{"compound": "Sc6Pb2S", "space_group": "P-3m1", "method": "PBEsol", "DOS near EF (about ±0.4 eV) [states/eV per atom]": 1.141}